We ran r2SCAN + spin-orbit coupling on thortveitite-type Sc2Ge2O7 and found that its valence spin splitting is 0.00 meV, its valence spin splitting coefficient α is 0.00 eV Å, its conduction spin splitting is 0.00 meV and its conduction spin splitting coefficient α is 0.00 eV Å.
When C6H6As2Cl4N2 (P-1) is calculated with r2SCAN + spin-orbit coupling, the valence spin splitting is 0.00 meV, the valence spin splitting coefficient α is 0.00 eV Å, the conduction spin splitting is 0.00 meV and the conduction spin splitting coefficient α is 0.00 eV Å.
We ran r2SCAN + spin-orbit coupling on Cs2Ca(TeO3)2 (R-3m) and found that its valence spin splitting is 0.00 meV, its valence spin splitting coefficient α is 0.00 eV Å, its conduction spin splitting is 0.00 meV and its conduction spin splitting coefficient α is 0.00 eV Å.
When ZnO (P6_3mc) is calculated with r2SCAN + spin-orbit coupling, the valence spin splitting is 0.00 meV and the conduction spin splitting is 0.00 meV.
We ran r2SCAN + spin-orbit coupling on C16H12CdN6S4 (P2_1/c) and found that its valence spin splitting is 0.00 meV, its valence spin splitting coefficient α is 0.00 eV Å, its conduction spin splitting is 0.00 meV and its conduction spin splitting coefficient α is 0.00 eV Å.
When Cs2NaAlH6 (R-3m) is calculated with r2SCAN + spin-orbit coupling, the valence spin splitting is 0.00 meV, the valence spin splitting coefficient α is 0.00 eV Å, the conduction spin splitting is 0.00 meV and the conduction spin splitting coefficient α is 0.00 eV Å.
When CsTlPbBr6 (P312) is calculated with r2SCAN + spin-orbit coupling, the valence spin splitting is 62 meV and the conduction spin splitting is 0.00 meV.
We ran r2SCAN + spin-orbit coupling on CCl3F (Pbca) and found that its valence spin splitting is 0.00 meV, its valence spin splitting coefficient α is 0.00 eV Å, its conduction spin splitting is 0.00 meV and its conduction spin splitting coefficient α is 0.00 eV Å.
When C9H13N3OSSn (P2_1) is calculated with r2SCAN + spin-orbit coupling, the valence spin splitting is 0.00 meV and the conduction spin splitting is 0.00 meV.
When Ba2ZnAsN (P2_1/m) is calculated with r2SCAN + spin-orbit coupling, the valence spin splitting is 0.00 meV, the valence spin splitting coefficient α is 0.00 eV Å, the conduction spin splitting is 0.00 meV and the conduction spin splitting coefficient α is 0.00 eV Å.
When TlRa2BiO6 (I4/m) is calculated with r2SCAN + spin-orbit coupling, the valence spin splitting is 0.00 meV, the valence spin splitting coefficient α is 0.00 eV Å, the conduction spin splitting is 0.00 meV and the conduction spin splitting coefficient α is 0.00 eV Å.
When SO2 (Aea2) is calculated with r2SCAN + spin-orbit coupling, the valence spin splitting is 0.00 meV and the conduction spin splitting is 0.00 meV.
We ran r2SCAN + spin-orbit coupling on anatase-type SnO2 (I4_1/amd) and found that its valence spin splitting is 0.00 meV, its valence spin splitting coefficient α is 0.00 eV Å, its conduction spin splitting is 0.00 meV and its conduction spin splitting coefficient α is 0.00 eV Å.
We ran r2SCAN + spin-orbit coupling on CsRbMgBr4 (P2_1/m) and found that its valence spin splitting is 0.00 meV, its valence spin splitting coefficient α is 0.00 eV Å, its conduction spin splitting is 0.00 meV and its conduction spin splitting coefficient α is 0.00 eV Å.
We ran r2SCAN + spin-orbit coupling on C6H4Br2S (P21/c) and found that its valence spin splitting is 0.00 meV, its valence spin splitting coefficient α is 0.00 eV Å, its conduction spin splitting is 0.00 meV and its conduction spin splitting coefficient α is 0.00 eV Å.
When Be2ZnH6 (Ibam) is calculated with r2SCAN + spin-orbit coupling, the valence spin splitting is 0.00 meV, the valence spin splitting coefficient α is 0.00 eV Å, the conduction spin splitting is 0.00 meV and the conduction spin splitting coefficient α is 0.00 eV Å.
When KNaLaCl5 (C2/c) is calculated with r2SCAN + spin-orbit coupling, the valence spin splitting is 0.00 meV, the valence spin splitting coefficient α is 0.00 eV Å, the conduction spin splitting is 0.00 meV and the conduction spin splitting coefficient α is 0.00 eV Å.
We ran r2SCAN + spin-orbit coupling on KVH2Cl8 (P-1) and found that its valence spin splitting is 0.00 meV, its valence spin splitting coefficient α is 0.00 eV Å, its conduction spin splitting is 0.00 meV and its conduction spin splitting coefficient α is 0.00 eV Å.
We ran r2SCAN + spin-orbit coupling on C12H24AgI3S6 (C2/m) and found that its valence spin splitting is 0.00 meV, its valence spin splitting coefficient α is 0.00 eV Å, its conduction spin splitting is 0.00 meV and its conduction spin splitting coefficient α is 0.00 eV Å.
When NaSnO(AsO4) (C2/c) is calculated with r2SCAN + spin-orbit coupling, the valence spin splitting is 0.00 meV, the valence spin splitting coefficient α is 0.00 eV Å, the conduction spin splitting is 0.00 meV and the conduction spin splitting coefficient α is 0.00 eV Å.
We ran r2SCAN + spin-orbit coupling on Fr3OsH7 (Fmm2) and found that its valence spin splitting is 2 meV and its conduction spin splitting is 0.00 meV.
We ran r2SCAN + spin-orbit coupling on LaAuOSe (Cmme) and found that its valence spin splitting is 0.00 meV, its valence spin splitting coefficient α is 0.00 eV Å, its conduction spin splitting is 0.00 meV and its conduction spin splitting coefficient α is 0.00 eV Å.
We ran r2SCAN + spin-orbit coupling on C10H12Cl2N2 (P2_1/c) and found that its valence spin splitting is 0.00 meV, its valence spin splitting coefficient α is 0.00 eV Å, its conduction spin splitting is 0.00 meV and its conduction spin splitting coefficient α is 0.00 eV Å.
When hexagonal K3Bi (P6_3cm) is calculated with r2SCAN + spin-orbit coupling, the valence spin splitting is 0.00 meV and the conduction spin splitting is 0.00 meV.